Calculated properties

| compound | symmetry | functional | number of electrons in occupied 5s states per Sn atom | centre of gravity of the occupied Sn 5s states with respect to the Fermi energy [eV] | number of electrons in occupied 5p states per Sn atom | centre of gravity of the occupied Sn 5p states with respect to the Fermi energy [eV] |
|---|---|---|---|---|---|---|
| orthorhombic SnGaInLa | Pmmm | DFT-r2SCAN | 1.4 | -7.06 | 2.4 | -2.47 |